At the hybrid DFT (HSE06) level, NiWO4 (P2/c) (on the r2SCAN+D4 structure) (remark: on the structure from r²SCAN+D4, of the electrons alone, at long wavelengths) shows an index of refraction (n) of 2.24 and a double refraction of 0.125.

At the PBE+D3 level, CuN3 (I41/a) (remark: of the electrons alone, at long wavelengths) shows an index of refraction (n) of 2.40 and a double refraction of 1.03.

According to r²SCAN0, spinel ZnGa2O4 (Fd-3m) (remark: of the electrons alone, at long wavelengths) has an index of refraction (n) of 1.86 and a double refraction of 0.000. Measurements on it find a refractive index of 1.936 (spinel, single crystal, at 800 nm, ellipsometry).

According to PBE0, 2H-GaS (remark: of the electrons alone, at long wavelengths) has an index of refraction (n) of 2.21 and a double refraction of 0.506. Measurements on it find a refractive index of 2.715 (at 633 nm).